AM05 predicts that Al8IrNi2PtRh4 in Imm2, No. 44 (-4.5% [001] uniaxial strain) has a density of states within about 0.4 eV of the Fermi level of 0.371 states/eV per atom.